Computed values

## single W adatom on the Ru(0001) surface alloy with 25 at.% Ga in the outermost layer
RPBE results
remark: not checked against measurements; the added element's arrangement is assumed
hopping diffusion barrier in the easiest direction: 1.332 eV

## amorphous mixed oxide of indium, gallium and zinc in the atomic proportions 4:1:1, In atom (bonded to 6 O; 3.73 Å from the defect) at an O vacancy with one H 3.5 Å away (charge -1; as H on metal; the missing O was bonded to 2 In and 1 Ga; the metals nearest to the vacant site are In at 1.7 Å, In at 1.8 Å, In at 2.1 Å, In at 3.0 Å and In at 3.6 Å)
r2SCAN results
remark: such values missed their lab check, which had only other elements; a learned potential made the glass; it may ionize in a larger cell; metals trap two of the electrons, and in HSE06 such forms are almost never as stable as charge +1
quadrupole coupling C_Q of ¹¹⁵In: -134 MHz
field-gradient asymmetry η: 0.69

## interstitial B near the interface of amorphous Al2O3 on amorphous InGaZn4O7, 1.2 Å into the amorphous InGaZn4O7 from interface 1, bonded to 3 O at charge +3, bonded to 3 O at charge +1
TASK results
remark: one site in one model; one charge is only metastable; the glass itself may hold the carrier; includes a wider rearrangement of the stack; not converged with the cell's size; its depth differs with its charge; the same calculation in HSE06 missed its lab check
transition level above valence band of amorphous InGaZn4O7 (+3/+1): 2.49 eV

## monoclinic HfO₂ [P2₁/c, monoclinic], Ti_Hf–In_Hf, charge 0, spin 1/2, about C1 symmetry, nucleus: O with 3 Hf at 2.14 to 2.22 Å and 1 Ti at 2.27 Å, 2.85 Å from the atom with the most spin
HSE06 results
remark: a lower, rearranged state exists
principal ¹⁷O hyperfine value (smallest in size): -0.87 MHz
principal ¹⁷O hyperfine value (middle in size): -0.90 MHz
principal ¹⁷O hyperfine value (largest in size): -10.6 MHz
core-polarization part of the isotropic ¹⁷O hyperfine coupling: 2.46 MHz

## hydroxylated α-cristobalite SiO₂(101) (single silanols, 4.9 OH/nm²), reaction Zr-O-H* + TiCl4 → Zr-O-TiCl3* + HCl (next cycle's ligand exchange; following O-H* + ZrCl4 → O-ZrCl3* + HCl and then O-ZrCl3* + H2O → O-ZrCl2(OH)* + HCl and then O-ZrCl2(OH)* + H2O → O-ZrCl(OH)2* + HCl and then O-ZrCl(OH)2* + H2O → O-Zr(OH)3* + HCl; the grafted Zr is bonded to one O and one OH of the surface), slab area 1.63 nm² per cell
rev-vdW-DF2//r2SCAN+rVV10 results
remark: not checked against measurements
adsorption energy before reaction (negative if bound): -1.34 eV
reaction energy (from the separated reactants to the separated products, at the best site found): -0.40 eV

## amorphous mixed oxide of indium, gallium and zinc in the atomic proportions 5:1:3, Zn atom (bonded to 4 O at 1.96 to 2.05 Å), quenched structure 6, no defects
HSE06 on r2SCAN geometries results
remark: such values missed their lab check; a learned potential made the glass
quadrupole coupling C_Q of ⁶⁷Zn: -21.3 MHz

## Si(100)-(2×1) with the dangling bond of every dimer atom saturated by one F, Ru atom (in O2Ru; bonded to 2 O, and to 2 Si of the surface) of reacted RuO4 (split into O2Ru (on Si) and 2 × O (on Si)), areal coverage of 0.85 per square nanometer
r2SCAN ΔSCF on r2SCAN+rVV10 geometries results
remark: its lab check passed, but had no case like this; its calibration, in a metal, may not carry over; other products may be lower; less sure, as electrons probably drifted into a level that the hole pulls down; less sure for a transition metal in a compound
core-level Ru 3d5/2 binding energy (from the vacuum level of the adsorbate-free surface, calibrated to one measured line): 288.35 eV

## AlN, V_N–Ca_Al, charge +2, atom: N with 3 Al at 1.83 to 1.84 Å and 1 Ca at 2.21 Å, 2.2 Å from the defect
HSE06 ΔSCF on r2SCAN geometries results
remark: such values missed their lab check
core-level N 1s binding-energy shift (relative to the perfect crystal): -0.23 eV

## initially bare Co(0001), after adsorbing 1.6 Cl per nm², reaction Cl(g) → Cl(surface), 0.63 nm² cell
r2SCAN+rVV10 results
remark: this method missed its lab check
mean reaction energy (from zero up to this coverage): -4.00 eV

## hexagonal La₂O₃ [P3̄m1, trigonal], Zr_La–Y_La, charge -1, atom: O with 1 Zr at 2.16 Å, 1 Y at 2.21 Å and 2 La at 2.42 Å, 2.2 Å from the defect
HSE06 ΔSCF on r2SCAN geometries results
remark: such values missed their lab check
core-level O 1s binding-energy shift (relative to the same site in the perfect crystal): -0.07 eV
core-level O 1s binding-energy shift (relative to the mean over O's sites in the perfect crystal): 0.06 eV

## solid Ti(C9H20N3)2Cl2 (C9H20N3 has SMILES CCN=C([N-]C(C)(C)C)N(C)C), disordered molecular solid treated as ordered, P21/c symmetry, primitive cell of 4 formula units, packing assumed from the corresponding zirconium compound
r2SCAN-D4//rev-vdW-DF2 results
remark: the same calculation in rev-vdW-DF2 missed its lab check on differences between like compounds
static sublimation energy (no vibrations): 146.4 kJ/mol
sublimation enthalpy at 298 K (estimated as the static energy minus 2RT): 141.4 kJ/mol
D4 dispersion part of the static sublimation energy: 87.1 kJ/mol

## dissociation of adsorbed AlHCl2 into AlCl2* and H* on Al-terminated Ni2Al3(10-11)
r2SCAN+rVV10//rev-vdW-DF2 results
remark: the same calculation in rev-vdW-DF2 missed its lab check
activation barrier from the adsorbed reactant: 0.56 eV
energy of the transition state relative to the gas-phase reactant: -1.95 eV

## V_O defect in the vicinity of the interface between HfO₂/SiO₂ and Si₀.₅Ge₀.₅(001) coherently strained to Si, 0.7 Å into the amorphous SiO2 from interface 1, the upper (001) face of Si0.5Ge0.5 against SiO2, total charge 0, reaction: Si-Si + H2O → Si-OH + H-Si
HISS results
remark: one path at one site in one model; not checked against measurements
forward barrier: 0.96 eV
reverse barrier: 2.38 eV
reaction energy (final less initial state): -1.42 eV

## amorphous mixed oxide of indium, gallium and zinc in the atomic proportions 1:2:1, O atom (neighbours Ga at 1.95 Å (which has 4 O), Ga at 1.95 Å (4 O), In at 2.25 Å (5 O), Zn at 2.32 Å (4 O); 1.58 Å from the defect) at an O vacancy (charge +2; the missing O was bonded to 1 In, 1 Ga and 1 Zn; nearest metals Ga at 1.9 Å, Zn at 2.1 Å, In at 3.0 Å, In at 3.1 Å and In at 3.4 Å), spectrum broadened by 1 eV, photon energies calibrated using the experimental ZnO peak
LAK with a full core hole on r2SCAN geometries results
remark: not checked against measurements; a learned potential made the glass; the structure isn't a minimum in HSE06; includes a lasting rearrangement of the glass
peak cross-section of the O K-edge absorption (1st of 3 peaks): 1.20 Mb
peak cross-section of the O K-edge absorption (2nd of 3 peaks): 0.80 Mb
peak cross-section of the O K-edge absorption (3rd of 3 peaks): 0.43 Mb

## monoclinic O₂Zr, Nb_Zr–Ga_Zr, charge +1, spin 1/2, about C1 symmetry, nucleus: O with 1 Ga at 1.91 Å and 2 Zr at 2.04 to 2.15 Å, 2.74 Å from the atom with the most spin
DD-PBE0 on HSE06 geometries results
remark: a lower, rearranged state exists
isotropic ¹⁷O hyperfine coupling a: -4.01 MHz
axial ¹⁷O hyperfine coupling b (A∥ = a + 2b): -4.52 MHz
quadrupole coupling eQVzz/h of ¹⁷O: -2.43 MHz
net spin on the atom (in its Voronoi cell): 0.024 electrons

## the reaction CH2CH(O)CCH* + O* → CHCCH(CH)O* + OH* on Rh(100)
harmonic transition-state theory on optB88-vdW//rev-vdW-DF2 results
remark: the same calculation in rev-vdW-DF2 missed its lab check on barriers
log10 of the forward rate constant in s⁻¹ (200 °C, per site at unit coverages): 1.9
log10 of the forward rate constant in s⁻¹ (300 °C, per site at unit coverages): 3.8
log10 of the forward rate constant in s⁻¹ (400 °C, per site at unit coverages): 5.1
log10 of the backward rate constant in s⁻¹ (300 °C, per site at unit coverages): 3.9

## (2×1)-reconstructed diamond(100) surface, each dimer carbon bonded to a single H, etch step (*C)2(*CH)CH + H2O(g) → (*C)2CH(OH) + *CH2 (H2O breaking the C-C dimer bond), supercell cross-section 1.01 nm²
HSE06-D3(BJ)//r2SCAN+rVV10 results
remark: r2SCAN+rVV10 missed its lab check on barriers; the saddle may be that of another motion
activation barrier (from the adsorbed state): 3.83 eV
transition-state energy (relative to the separated reactants): 3.71 eV
reverse barrier: 2.02 eV
overall barrier (largest rise from any state to a later one): 3.83 eV

## cubic Cu₂O [Pn3̄m, cubic], V_Cu–Zn_Cu, charge 0, atom: Zn with 4 O at 2.02 Å, part of the defect
r2SCAN results
Bader charge of Zn (ground state): 1.27 e

## amorphous InZnO_x (In/Zn = 1/5), O atom (neighbours Zn at 1.94 Å (which has 4 O), Zn at 1.95 Å (4 O), Zn at 2.02 Å (4 O), In at 2.23 Å (6 O); 3.99 Å from the defect) at an O vacancy (charge 0; the missing O was bonded to 2 In and 2 Zn; nearest metals In at 1.2 Å, Zn at 2.0 Å, In at 2.5 Å, Zn at 2.7 Å and Zn at 3.6 Å), spectrum broadened by 1 eV, photon energies calibrated using the experimental ZnO peak
LAK with a full core hole on r2SCAN geometries results
remark: such values missed their lab check; a learned potential made the glass
onset of the O K-edge absorption (where the cross-section reaches 0.25 Mb): 532.08 eV
centroid of the O K-edge absorption (over 528 to 548 eV): 538.41 eV
peak energy of the O K-edge absorption (1st of 3 peaks): 534.8 eV
peak energy of the O K-edge absorption (2nd of 3 peaks): 537.3 eV
peak energy of the O K-edge absorption (3rd of 3 peaks): 544.5 eV

## bixbyite In₂O₃ [Ia3̄, cubic], N_O–Al_In, charge 0, spin 1/2, on the In site with 6 O at a mean 2.18 Å, about C1 symmetry, nucleus: O with 1 Al at 2.01 Å and 3 In at 2.21 to 2.26 Å, 2.68 Å from the atom with the most spin
HSE06 results
isotropic ¹⁷O hyperfine coupling a: -20.9 MHz
axial ¹⁷O hyperfine coupling b (A∥ = a + 2b): -11.2 MHz
quadrupole coupling eQVzz/h of ¹⁷O: 2.18 MHz
field-gradient asymmetry η: 0.72
net spin on the atom (in its Voronoi cell): 0.064 electrons
net s spin on the atom (in its PAW sphere): 0.003 electrons

## interstitially incorporated Au in amorphous Ta₃₆Si₁₄N₅₀, initially placed in the largest voids and relaxed, averaged over sites
r2SCAN results
remark: this method missed its lab check; a learned potential made the glass; the glass settled further at some sites; other atoms move most in some hops; an estimate, as the glass settled further at some sites; single hops understate the barrier to diffusion
solution energy at the easiest hop's saddle (against bulk Au): 2.94 eV

## 4H-CSi [P6₃mc, hexagonal], Mg_Si–Ga_Si, 4H polytype, charge -1, spin 1, on the hexagonal site of Si and the quasi-cubic site of Si, about C1 symmetry, nucleus: Si with 4 C at 1.81 to 1.89 Å, 1.81 Å from the atom with the most spin
DD-PBE0 on HSE06 geometries results
remark: the ground state is unsure; the isotropic part lacks core polarization
isotropic ²⁹Si hyperfine coupling a: 14.7 MHz
axial ²⁹Si hyperfine coupling b (A∥ = a + 2b): -0.43 MHz

## cubic NiSi₂ [Fm3̄m, cubic], Os_Ni defect
r2SCAN results
remark: not checked against measurements
solution energy (against bulk Os and bulk Ni): -0.34 eV

## dissociation of Si₃H₈* into SiH₃SiH₂* and SiH₃* on the Si-terminated NbSi₂(101̄2) slab precovered by CH₃ at 7.8 per nm², cell cross-section 1.53 nm^2
r2SCAN+rVV10//rev-vdW-DF2 results
remark: the same calculation in rev-vdW-DF2 missed its lab check on clean surfaces' barriers; the surface itself rearranges; the layer rearranges into a higher form than its reference, and a lower one may exist; the saddle has no imaginary mode on a rigid slab; may include a further rebuilding of the surface; further bonds break past the saddle
reverse activation barrier from the separately adsorbed products: 1.70 eV